First-principles data

With r2SCAN (our DFT code, on a learned potential's structure), we obtain for the (10-11) ruthenium grain boundary containing a substitutional oxygen impurity at its compact site a specific resistance AR of 0.53 fΩ m².
Calculations on a (10-15) grain boundary in Ru, second form with LDA (CP2K, on a learned potential's structure) yield a specific resistance AR of 0.6421 fΩ m².
With LDA (CP2K, on a learned potential's structure), we obtain for a Mo Σ13(510) CSL boundary a specific resistance AR of 0.5467 fΩ m².
With LDA (SIESTA, unrelaxed, basis: double-ζ polarised), we obtain for a Σ3 twist (110) grain boundary in Mo with S for its roomy atom and S for its tight atom, in a 2-fold cell a specific resistance AR of 1.007 fΩ m².
With r2SCAN (CP2K, on a learned potential's structure), we obtain for the Mo Σ3(111) GB with two C interstitials (sites 1 and 3) a specific resistance AR of 1.160 fΩ m².
With r2SCAN (our DFT code, on a learned potential's structure), we obtain for the S-decorated Ru (10-11) grain boundary (interstitial site 1 + tight substitutional site) a specific resistance AR of 1.331 fΩ m².
Calculations on a Σ5(210) CSL boundary in Cu decorated with S at interstice no. 1 with r2SCAN (CP2K, on a learned potential's structure) yield a specific resistance AR of 0.8418 fΩ m².
With r2SCAN (CP2K, on a learned potential's structure), we obtain for a 2-fold supercell of the (10-12) ruthenium grain boundary with carbon occupying interstice 2 a specific resistance AR of 0.5323 fΩ m².
With r2SCAN (our DFT code, on a learned potential's structure), we obtain for a Σ5(310) grain boundary in Cu a specific resistance AR of 0.1546 fΩ m².
Calculations on a Σ5(210) grain boundary in Cu with O in hole 1 with r2SCAN (CP2K, on a learned potential's structure) yield a specific resistance AR of 1.240 fΩ m².